PBEsol run on SrCu3Ag2 intermetallic (space group #191) finished: formation energy = -0.05 eV/atom
PBEsol run on n = 3 Ruddlesden–Popper Sr4Ti3O10, -0.8% biaxial strain in the (110) plane finished: energy relative to the unstrained cell = 1.656 meV/atom, mean in-plane stress, positive in tension = -2.703 GPa